Simulation summary

At the r2SCAN level, ordered Ta0.5Nb1.5O5 (Pm, monoclinic) shows a V/N of 17.2 Å³/atom.

According to mBEEF, the Mg8Au3Sn2 (010) surface (Cmmm, orthorhombic) (20.5 Å thin film) (remark: doubtful: it includes the strain energy of another functional's geometry) has an E_surf of 0.82 J/m².

At the HSE06 level, the YMn2B2 (100) surface (I4/mmm, tetragonal) (5.1 Å thin film) shows an average DOS within approximately ±0.2 eV of the Fermi level of 0.370 states/eV per atom, a spin polarization near the Fermi level of -31.05 % and a largest local magnetic moment (spin contribution) of 3.765 μ_B.

At the r2SCAN+SOC level, Mg2Cd2ZnS5 (Cm, monoclinic) shows an electron effective mass of 0.23 m_e.

At the BEEF-vdW level, the Ta5Pt (110) surface (C2/m, monoclinic) (9.5 Å thin film) shows a workfunction of 3.90 eV.

At the r2SCAN+D3(BJ)+SOC level, a sheet of CdClI (P21/m, monoclinic) (3 layers thick) shows an ionization energy of 6.48 eV.

At the PBEsol level, IrNiO4 (P2/c) (remark: doubtful) shows an enthalpy of formation of -0.81 eV per atom.

According to PBEsol, a (110) film of TiRuIrAl (t ≈ 11 Å, outermost Al atoms replaced with In) has an average DOS within approximately ±0.2 eV of the Fermi level of 0.547 states/eV per atom.

According to PBEsol, the Ag2AsS3 (010) surface (Imm2, orthorhombic) (22.8 Å thin film) has an average DOS within approximately ±0.2 eV of the Fermi level of 0.381 states/eV per atom.

At the r2SCAN level, the Nb3MoAl2C2 (11-20) surface (P3m1, trigonal) (7.7 Å thin film) shows a workfunction of 3.65 eV.

At the r2SCAN+D3(BJ) level, a neutral tin antisite on the platinum site in SnPtS3Se (Cm, monoclinic) (36-atom cell, μ_i = μ_i(pure element)) shows a ΔE_f of -0.35 eV.

According to HSE06, Zn3STeSe (Cc) has a V/N of 23.8 Å³/atom.

At the r2SCAN+rVV10 level, HfSn2S5Se (Cm, monoclinic) (remark: doubtful) shows a directional harmonic mean hole mass ⟨1/m_h*⟩⁻¹ of 0.557 m_e.

At the rev-vdW-DF2 level, Ta4MoS3Se7 (R3m, rhombohedral) shows an average DOS within approximately ±0.4 eV of the Fermi level of 0.544 states/eV per atom.

At the mBEEF level, a molybdenum substitutional on vanadium (15-fold site) in V6Cr7 (R-3m, rhombohedral) (1/24 substitution) shows an average DOS within approximately ±0.4 eV of the Fermi level of 1.024 states/eV per atom.

According to r2SCAN, YSc2Cu (Cmcm) has a cell parameter a of 4.654 Å, a b-axis lattice constant of 11.06 Å, a cell parameter along the c axis of 7.210 Å, a ρ of 4.339 g/cc, a mean nearest-neighbour distance of 2.650 Å and a minimum atomic pair distance r_min of 2.576 Å.

According to vdW-DF-C09, the (10-10) facet of BaHfS3 (barium hafnium sulfide) (R-3c, rhombohedral) (6.1 Å thin film) (remark: doubtful: it includes the strain energy of another functional's geometry) has an E_surf of 0.97 J/m².

At the PET-OMat-S (machine-learned potential) level, Y6RuRh5 (Cmmm, orthorhombic) (remark: without LO-TO splitting) shows a highest optical phonon frequency at Γ of 217 cm-1.

At the PBEsol+DMFT level, Sn substituting for Sb in CoNi2Sb (P4/mmm) (25% Sn) shows a max. long-lived d moment (PM state) of 0.397 μ_B and a max. d-shell μ_inst of 1.442 μ_B.

According to PBEsol, a neutral niobium antisite on the iron site in NbFeNiGa (F-43m, cubic) (periodic cell with 32 atoms) (remark: doubtful) has an average DOS within approximately ±0.4 eV of the Fermi level of 0.820 states/eV per atom, a spin polarization near the Fermi level of -3.97 %, a net μ_spin per cell of 6.017 μ_B and a largest local magnetic moment (spin contribution) of 1.185 μ_B.

According to HSE06, a neutral Bi interstitial in PbBi2S4 (R-3m) (28-atom cell, from the pure elements) (remark: doubtful: it includes the strain energy of another functional's geometry) has a ΔE_f of 2.70 eV.

At the LDA level, a neutral silicon vacancy in HfTiSi (Pnma, orthorhombic) (24-atom cell, μ_i = μ_i(pure element)) (remark: doubtful: it includes the strain energy of another functional's geometry) shows a ΔE_f of 4.06 eV.

According to AM05, P substituting for C (next to 5 Nb) in TiNbCN (P-6m2) (8.33% P) has an average DOS within approximately ±0.4 eV of the Fermi level of 0.496 states/eV per atom.

At the r2SCAN level, Ni6HfGe4 (P-6m2, hexagonal) shows a cell parameter a of 6.752 Å and a cell parameter along the c axis of 3.611 Å.